monoclinic ordered In0.25Ga0.375Al0.375N (Pm, monoclinic) | DFT (PBEsol) | lattice constant a: 5.600 Å | lattice constant b: 3.234 Å | lattice constant c: 10.60 Å | density: 5.465 g/cm³ | mean distance to the nearest neighbour: 1.935 Å | β of the conventional cell: 90.02 °